Calculated properties

Within one-shot HSE06 on r2SCAN+rVV10 orbitals and geometries, a t-Hf₀.₅Zr₀.₅O₂ (112) slab in vacuum (P42/nmc, 8 cation layers) (indexed on a 3.6 × 3.6 × 5.2 Å cell, Hf and Zr in alternate planes, with 3 HCl taken up on each face per 37 Å² cell) (remark: this method missed its lab check; it may have no barrier to the lower form; sensitive to the arrangement of H; only metastable; the k-mesh can miss a band edge) is found to have an ionisation energy from the bulk band edge (mean of both faces) of 9.85 eV.
Within r2SCAN+rVV10, a free-standing (011) slab of polar orthorhombic (Pca21) ZrO₂ with 6 cation layers (polar axis c, 1×2 cell, with 1 × (O²⁻ added on the positive face and O²⁻ taken off on the negative face) per 76 Å² cell) (remark: the same calculation in HSE06 missed its lab check; the k-mesh can miss a band edge) is found to have an ionization energy from the bulk VBM at the positive polar surface of 6.38 eV and an ionisation potential from the bulk valence band maximum at the negatively polarised face of 6.08 eV.
a free-standing (101) film of 5 cation layers cut from tetragonal (P42/nmc) HfO2 (indexed on a 3.6 × 3.6 × 5.2 Å cell, at -3% biaxial strain, bare) was studied in r2SCAN+rVV10 (remark: the same calculation in HSE06 missed its lab check; the k-mesh can miss a band edge), where its ionisation energy from the bulk band edge (mean of both faces) equals 7.93 eV.